Calculated properties

Within DFT-r2SCAN, an O atom (bonded to 2 In and 1 Ga; 3.38 Å from the defect) at an O vacancy with one H 2.6 Å away (charge -1; as H on metal; the missing O was bonded to 1 In, 1 Ga and 1 Zn; the metals nearest to the vacant site are In at 1.5 Å, Ga at 1.6 Å, Ga at 2.6 Å, Ga at 3.5 Å and Ga at 3.6 Å) in InGaZnO4 (amorphous) (remark: not checked against measurements; a learned potential made the glass; the structure isn't a minimum in HSE06; metals trap two of the electrons, and in HSE06 such forms are almost never as stable as charge +1; without the cell's charged background, about 0.2 eV higher per unit of positive charge; with the core hole its sign may differ) is found to have an initial-state O 1s binding-energy shift (relative to its element's mean in the defect-free film) of -0.63 eV and an initial-state O 1s binding-energy shift (relative to the same atom without the defect) of -0.36 eV.

Within DFT-r2SCAN, the point defect Mo_i in wurtzite gallium mononitride (charge state +4) (remark: such values missed their lab check) is found to have an initial-state N 1s binding-energy shift from the perfect crystal (one atom 1.8 Å from the defect's centre) of 3.14 eV, an initial-state N 1s binding-energy shift from the perfect crystal (mean over 2 atoms 2.2 Å from the defect's centre) of 2.43 eV, an initial-state N 1s binding-energy shift from the perfect crystal (mean over 2 atoms 2.3 Å from the defect's centre) of 2.30 eV, an initial-state N 1s binding-energy shift from the perfect crystal (one atom 2.9 Å from the defect's centre) of 1.79 eV and an initial-state N 1s binding-energy shift from the perfect crystal (one atom 3.6 Å from the defect's centre) of 1.45 eV.

The point defect Cl_C in zinc-blende carborundum (net magnetization 1 μB (q = +2), 0 μB (q = +1)) was studied in HISS (remark: this method missed its lab check), where its transition level above valence band (+2/+1) equals 2.26 eV and its transition level below conduction band (+2/+1) equals 0.49 eV.

Within DFT-PBEsol, an NbOI2-type monolayer of ZrOI2 (in a form with no polar shift, on the polar form's lattice) (remark: not checked against measurements; it has no polar well) is found to have an energy relative to the polar form of 0.0 meV per 8-atom cell.